Calculated properties

Formula	Space group	Case	Method	Remark	Result
unfunctionalized (10-10) face of ZnO in the wurtzite structure	-	Mo atom (in ClMoO2; bonded to 2 O and Cl, and to 2 O of the surface) of reacted MoO2Cl2 (split into ClMoO2 (on O and Zn) and Cl (on Zn)), coverage 0.75 per nm²	r2SCAN ΔSCF on r2SCAN+rVV10 geometries	its lab check passed, but had no case like this; its calibration, in a metal, may not carry over; other products may be lower; less sure, as electrons probably drifted into a level that the hole pulls down; functionals disagree widely; less sure for a transition metal in a compound	core-level Mo 3d5/2 binding energy (from the vacuum level of the adsorbate-free surface, calibrated to one measured line) 237.18 eV
(Ga, Gd) co-doped layered hexagonal AlN with 16.7% Ga and 16.7% Gd on the cation sites, layers held flat	-	stress-free, one quasi-random Al32Ga8Gd8N48 cell	r2SCAN+rVV10	-	volume per cation site 22.55 Å³; c/a ratio 1.295
amorphous Ga-Zn oxide (Ga:Zn = 1:2)	-	O atom (bonded to 1 Ga and 2 Zn; 3.15 Å from the defect) at interstitial H (charge -1; as H on metal; nearest metals Zn at 1.7 Å, Ga at 1.8 Å, Ga at 2.7 Å, Zn at 2.8 Å and Zn at 3.0 Å)	HSE06 on r2SCAN geometries	such values missed their lab check; a learned potential made the glass; usually not the lowest form at this charge; includes a lasting rearrangement of the glass	quadrupole coupling C_Q of ¹⁷O 5.53 MHz
hydrogen-terminated germanium (110) with one Ge-H bond per top-layer atom	-	etch step (*Ge)(*GeH)Ge(OH)2 + H2O(g) → (*Ge)Ge(OH)3 + *GeH2 (H2O breaking the Ge-Ge chain bond; once the site has reacted with 1 H2O), 1.36 nm² cell	r2SCAN+rVV10	this method missed its lab check on barriers	activation barrier (from the adsorbed state) 1.68 eV; transition-state energy (relative to the separated reactants) 1.19 eV; reverse barrier 0.76 eV
amorphous GaZnO_x (Ga/Zn = 1/1)	-	Zn atom (bonded to 5 O at 1.92 to 2.47 Å), defect-free, quenched sample 7	r²SCAN	such values missed their lab check; a learned potential made the glass	quadrupole coupling C_Q of ⁶⁷Zn -28.5 MHz; field-gradient asymmetry η 0.25
a bilayer of ZrSSe (Se-Zr-S from the bottom) on ZrS2 in AbC CbA stacking	-	sites lettered from the bottom, anions in capitals, strained to a common lattice	rev-vdW-DF2	not checked against measurements; sensitive to the choice of valence shells	energy relative to AbC AcB stacking 65.26 meV per unit cell; interlayer spacing between the facing atomic planes 3.521 Å
ordered In0.125Al0.875N	Cm	vanadium dopant on an In site, an ordered alloy, with the pure elements as reservoirs	r2SCAN with HSE06 band edges	not checked against measurements	formation energy with Fermi level in mid gap -2.05 eV; most stable charge with Fermi level in mid gap 1 e
amorphous Al2O3 sandwiched between W(110) electrodes with 6.2 additional O atoms/nm²	-	O atom (bonded to 3 Al at 1.71 to 1.91 Å; 2.6 Å from the defect's centre; 5.3 Å into the amorphous Al2O3 from the electrode's outer plane) at an O vacancy (3.8 Å into the amorphous Al2O3 from the electrode's outer plane) in a stack	r2SCAN ΔSCF	atoms' shifts narrowly missed their lab check; one small model of the interface; the stack has a lower, rebuilt form; includes a wider rearrangement of the stack; a lower structure may be missing; the shift's zero is unsure by a few tenths of an eV	core-level O 1s binding-energy shift (relative to the mean line 3 to 5.5 Å from the metal in the amorphous Al2O3 without the defect) 0.52 eV
amorphous Ga-Zn oxide (Ga:Zn = 1:5)	-	O atom (neighbours Zn at 1.84 Å (which has 4 O), Zn at 1.88 Å (4 O), Zn at 1.89 Å (4 O); 3.08 Å from the defect) at an O vacancy holding two H (charge 0; as two H on metals; the missing O was bonded to 4 Zn; nearest metals Zn at 2.0 Å, Zn at 2.1 Å, Zn at 2.4 Å, Zn at 2.8 Å and Zn at 2.9 Å)	LAK on r2SCAN geometries	such values missed their lab check; a learned potential made the glass; includes a lasting rearrangement of the glass	quadrupole coupling C_Q of ¹⁷O 4.63 MHz; field-gradient asymmetry η 0.36
OH on Se's site in free-standing monolayer GeSe (puckered)	-	-	HSE	such values missed their lab check	transition level above valence band (+1/-1) 0.87 eV; transition level below conduction band (+1/-1) 1.04 eV; transition level relative to the vacuum level (+1/-1) -4.25 eV
amorphous In-Ga-Zn oxide (In:Ga:Zn = 4:1:1)	-	O atom (bonded to 3 In; 3.25 Å from the defect) at an O vacancy with one H 3.7 Å away (charge -1; as H on metal; the missing O was bonded to 4 In; the metals nearest to the vacant site are Ga at 1.7 Å, In at 1.7 Å, In at 1.8 Å, In at 3.2 Å and Zn at 3.6 Å)	HSE06 on r2SCAN geometries	such values missed their lab check; a learned potential made the glass; it may ionize in a larger cell; metals trap two of the electrons, and in HSE06 such forms are almost never as stable as charge +1	quadrupole coupling C_Q of ¹⁷O 5.35 MHz
α-Al2O3	R-3c	N on O's site next to Zn on Al's site, charge -1, spin 1/2, about C1 symmetry, nucleus: Al with 5 O at 1.87 to 1.98 Å and 1 N at 1.88 Å, 1.88 Å from the atom with the most spin	DD-PBE0 on HSE06 geometries	-	quadrupole coupling eQVzz/h of ²⁷Al -6.20 MHz; net spin on the atom (in its Voronoi cell) 0.002 electrons
isomerization of the cyclic adsorbate cyclo[CH(O)CHCHCHCHCH]* to ring-opened CHCHCHCHCHCHO* on Rh(100)	-	-	RPBE//rev-vdW-DF2	-	activation barrier from the adsorbed reactant 0.84 eV
amorphous GaZnO_x (Ga/Zn = 2/1)	-	Ga atom (bonded to 4 O; 2.81 Å from the defect) at an O vacancy (charge 0; the missing O was bonded to 3 Ga; nearest metals Ga at 1.4 Å, Ga at 1.5 Å, Ga at 2.8 Å, Ga at 3.4 Å and Ga at 3.6 Å)	r²SCAN	not checked against measurements; a learned potential made the glass; includes a lasting rearrangement of the glass; with the core hole its sign may differ	initial-state Ga 1s binding-energy shift (relative to its element's mean in the defect-free film) -0.08 eV; initial-state Ga 1s binding-energy shift (relative to the same atom without the defect) -0.14 eV
ordered Hf0.5Zr0.5O2	Pc	Sc-La pair (ScHf–LaZr), an ordered alloy, in its lowest form at each charge	HSE	the pair may not be bound; not checked against measurements	relaxation volume (charge -2, Fermi level at the valence band top) 14.6 Å³; relaxation volume (charge -2, Fermi level at the conduction band bottom) 11.1 Å³; slope of the formation energy with tensile biaxial strain in the (001) plane (charge -2, Fermi level at the valence band top) -247 meV/%; slope of the formation energy with tensile strain under uniaxial stress along [100] (charge -2, Fermi level at the valence band top) -25 meV/%
CaMgSi2O6 in the amorphous state	-	reaction Mg-O + NH3 → Mg-NH2 + H-O of one molecule with one Mg-O bond, at one 1.97 Å bond picked for a low product, with the attacked Mg bonded to 4 O, and the leaving O to 1 Si and 2 Mg at angles of 112° and 125° to the bond, with the molecule beside it, before it reacts	r2SCAN+rVV10	a learned potential made the glass; other bonds change too	Bader charge of the attacked Mg 1.68 e; Bader charge of the leaving O -1.64 e; Bader charge of the molecule's N -1.38 e; Bader charge of the transferred H 0.45 e